DFT results

| Compound | Symmetry | System | Theory | Remark | Result |
|---|---|---|---|---|---|
| tetragonal CrPd8 intermetallic | I4/mmm | (100) surface, thickness t = 8.2 Å | HSE03 | not the ground state | net magnetic moment 0.19 μB per atom |
| 1T-VSe2 | P-3m1 | N substituting for Se, 1 in 18 | PBEsol+DMFT | - | largest lasting moment of a d shell in the paramagnet 0.859 μB; largest instantaneous moment of a d shell 1.990 μB |
| hexagonal Zr2N2Te | P63/mmc | - | r²SCAN+SOC | doubtful: it includes the strain energy of another functional's geometry | formation energy -1.66 eV per atom |
| tetragonal Ti3Au2In intermetallic | P4/mmm | point defect In(i)[0], 24-atom simulation cell | AM05 | doubtful | net spin moment of the cell 2.657 μB |